Computed values

r²SCAN+rVV10 gives the etch step *In + *OH + HF(g) + HF(g) → *In-F + HF(g) + H2O(g) (HF turning OH into H2O, with a second HF as the proton's relay) on hydroxylated bixbyite In2O3(111) (3.4 bridging OH nm⁻²) (computational cell spanning 1.78 nm² in the surface plane) a highest occupied level of the slab (before the step, relative to vacuum) of -5.78 eV, a lowest unoccupied level of the slab (before the step, relative to vacuum) of -4.04 eV, a highest occupied level of the slab (after the step, with any gaseous product gone, relative to vacuum) of -6.02 eV and a lowest unoccupied level of the slab (after the step, with any gaseous product gone, relative to vacuum) of -4.28 eV. RPBE//r²SCAN+rVV10 predicts that the reaction O-H* + O-AlMeCl* → (O)2AlCl* + CH4 (later ligand exchange; following O-H* + AlMe2Cl → O-AlMeCl* + CH4; the grafted Al is bonded to one O and one OH of the surface) on hydroxylated hexagonal La2O3(0001), with 10.0 OH per nm² (1.20 nm² cell) (remark: not checked against measurements; includes a rearrangement after desorption) has a desorption energy of the gaseous product of -0.74 eV. RPBE//rev-vdW-DF2 predicts that the surface reaction RuCl2(CO)3(ads) + AlH3(ads) → RuCl(CO)3(ads) + AlH3Cl(ads) on Al/Ru-terminated RuAl(110) (remark: this method puts whole depositions too far uphill) has a reaction energy (each species adsorbed separately) of -0.42 eV. HSE06 on r²SCAN geometries gives an O atom (bonded to 2 Ga and 2 Zn; 2.80 Å from the defect) at an O vacancy (charge 0; the missing O was bonded to 2 Ga and 1 Zn; nearest metals Ga at 1.4 Å, Ga at 1.5 Å, Zn at 2.1 Å, Zn at 3.1 Å and Ga at 3.1 Å) in amorphous Ga-Zn-O with Ga:Zn = 2:1 (remark: such values missed their lab check; a learned potential made the glass; the sign means little, as η is near 1) a quadrupole coupling C_Q of ¹⁷O of -3.79 MHz.